With PBEsol, we obtain for neutral fluorine in an interstitial position in ordered Ge0.5Si0.5O2 (Cmmm, #65) (24-atom cell) a total magnetic moment per cell of 1 μB and a maximum local spin moment of 0.527 μB.